Calculated properties

| formula | system | theory | remark | result |
|---|---|---|---|---|
| amorphous Al2O3 film on amorphous InGaZn4O7 | In atom (bonded to 5 O at 2.07 to 2.25 Å; bonded to the added O; 0.6 Å into the amorphous InGaZn4O7 from the interface) at interstitial O (charge -2; 2.2 Å into the amorphous InGaZn4O7 from the interface) in a stack | r2SCAN ΔSCF on HSE06 geometries | atoms' shifts narrowly missed their lab check; one small model of the interface; includes a wider rearrangement of the stack | In 3d core-level shift (CLS) referenced to the same atom in the defect-free cell -0.83 eV |
| reaction Ir(CH2CHCHCH2)(Cp)* + O* → Ir(cyclo[CCHCHCHCH])(CH2CHCHCH2)* + OH* on Ir(211) precovered with 7.7 O per nm² | simulation cell of 1.82 nm² in the surface plane | optB88-vdW//rev-vdW-DF2 | the same calculation in rev-vdW-DF2 missed its lab check on clean surfaces' barriers; the clean surface's cell may differ in width | ΔETS relative to the clean surface (gas-phase reference for both) 2.95 eV |
| diffusive transport of niobium in the bulk of molybdenum | - | RPBE | the same calculation in r2SCAN missed its lab check | vacancy-mediated migration barrier of substitutional Nb on Mo sites, as an Nb–vacancy pair 1.24 eV |
| bare Cu(111) surface | In atom (bonded to 3 C, and to 3 Cu of the surface) of intact adsorbed (3-dimethylaminopropyl)dimethylindium, areal coverage of 1.14 per square nanometer | r2SCAN ΔSCF on r2SCAN+rVV10 geometries | its lab check passed, but had no case like this; partly dissociated, with a bond stretched by over 18%; its calibration, in a metal, may not carry over; at best metastable, as a reacted form is lower | EB(In 3d5/2) (EF = 0, calibrated to one experimental line) 443.07 eV |
| ligand redistribution RuOF4(g) + Al(C2H5)3(g) → RuO(C2H5)F3(g) + Al(C2H5)2F(g) | - | ωB97M-V//ωB97X-D3(BJ) (ωB97X-V for some structures) | not checked against measurements | activation enthalpy ΔH‡ at 298 K for the singlet pathway from isolated reactants -35.6 kJ mol⁻¹ |
| an NbOI2-type monolayer of HfOCl2 | relaxed from a polar start | r2SCAN+rVV10 | not checked against measurements; it has no polar well; another form is lower than the polar one | Ev(Γ) vs. top-surface vacuum level -7.373 eV; conduction band edge at Γ with respect to the vacuum level above the slab -4.376 eV |
| β-gallium sesquioxide | Os incorporated on the Ga sublattice, charge +1, spin 1, on the Ga site with 6 O at a mean 2.00 Å, about Cs symmetry, nucleus: Os with 6 O at 1.96 to 2.06 Å, part of the defect and with the most spin | DD-PBE0 on HSE06 geometries | transition-metal guests' couplings missed their lab check; the orbital term is left out, and may be large; the isotropic part lacks core polarization | dipolar hyperfine coupling constant T of ¹⁸⁹Os (A∥ = A_iso + 2T) 44.9 MHz |
| amorphous SiO2 terminated with 2.1 OSiMe3 and 2.1 OH per nm² | Hf atom (bonded to 4 F, and to 2 O of the surface) of intact adsorbed HfF4, areal coverage of 0.69 per square nanometer | HSE06 ΔSCF on r2SCAN+rVV10 geometries | not checked against measurements; one small patch, and a learned potential made the glass; the surface is metastable, as it has a lower form; less sure for a transition metal in a compound | hafnium 4f7/2 core-electron binding energy shift (ΔCEBE) from Hf bonded to 4 F in gaseous HfF4 -2.70 eV |
| bare Si(111) reconstructed 2×2 with adatoms and rest atoms | surface Si atom (bonded to 3 Si, and to C of the adsorbate; 1.0 Å below the adsorbate-free surface's top heavy atom) beside intact adsorbed aniline, areal coverage of 0.65 per square nanometer | r2SCAN+rVV10 | the real surface's full reconstruction is left out | shortest Si–Si bond length 2.34 Å; largest bonded Si–Si distance 2.36 Å; distance from surface Si to the bonded C atom of the adsorbate 2.01 Å |
| gas-phase formation of AlH3 and HCl from AlH2Cl and H2 by protonolysis | - | collision-limit rate theory on CCSD(T)//ωB97X-D3(BJ) | the same calculation in ωB97M-V missed its lab check on rates; no saddle was found, and the real rate may be far lower | upper bound on log10 k_HPL at 100 °C (k in cm³/molecule/s) -30.0; upper bound on log10 k_HPL at 200 °C (k in cm³/molecule/s) -25.5; upper bound on log10 k_HPL at 300 °C (k in cm³/molecule/s) -22.5; upper bound on log10 k_HPL at 400 °C (k in cm³/molecule/s) -20.5 |
| otherwise clean 2×2 reconstruction of the GaAs(111)A face | reaction H2(g) + CH3* → H* + CH4(g) (exchange with a surface group; the molecule's H atom bonds to the surface group's C atom, and the rest of the molecule stays on the surface) at a surface Ga atom, H adsorbed on a neighbouring As atom, 1.66 nm² slab cell | r2SCAN+rVV10 | not checked against measurements | adsorption energy of the reactant before it reacts (negative values mean binding) -0.06 eV; E_rxn (separated products vs. separated reactants) -0.33 eV; reaction energy from separated reactants to adsorbed products, before desorption -0.48 eV; energy required to desorb the gaseous product 0.15 eV |
| O3≡Si• dangling bond near the SiO2/Si0.75Ge0.25(001) interface, with the Si0.75Ge0.25 pseudomorphically strained to Si | 3.6 Å into the amorphous SiO2 from interface 2, total charge 0, reaction: Si-H + NH3 → Si-NH2 + H2 | r2SCAN + harmonic transition-state theory | one path at one site in one model; the products have a lower arrangement; only H's modes are counted; no tunnelling; not checked against measurements | hydrogen/deuterium rate ratio of the back reaction at 125 °C 1.8; hydrogen/deuterium rate ratio of the back reaction at 400 °C 1.9 |